DFT results

| crystal | symmetry | system | theory | result |
|---|---|---|---|---|
| spinel nickel germanate | - | face: (1 1 1) | r2SCAN+U | Wulff area fraction of the main facet family 42 %; equilibrium morphology flatness 1; elongation of the Wulff shape 1 |
| sodium nickel oxide Na4Ni7O16 | P-1 | - | r2SCAN+U | Wulff area fraction of the main facet family 43 % |